Calculated properties

Sr₂Pt₃Zn [P6₃/mmc, #194]
functional: r2SCAN
permittivity at 633 nm (ε1): -0.19
permittivity at 633 nm (ε2): 18

Nb₄GaC₃ [P6₃/mmc, #194]
functional: r2SCAN
permittivity at 633 nm (ε1): 13
permittivity at 633 nm (ε2): 36

Ti8C4O3 [C2/m]
functional: r2SCAN
permittivity at 633 nm (ε1): -4.1
permittivity at 633 nm (ε2): 15

Y₈Pt₃AsTe₄ [R3̄m, #166]
functional: r²SCAN+rVV10
permittivity at 633 nm (ε1): 6.2
permittivity at 633 nm (ε2): 2.9